Computed values

When a substitutional N impurity at the O site in Y₃ScO₆ (Ia3̄, cubic) is calculated with r2SCAN, against HSE06's band edges, the classical barrier for nonradiative carrier capture is 1.07 eV and the acceptor-related emission peak energy is 2.02 eV.

When a substitutional O impurity at the F site in β-YF₃ is calculated with r2SCAN, against HSE06's band edges, the classical barrier for nonradiative carrier capture is 2.46 eV and the acceptor-related emission peak energy is 4.24 eV.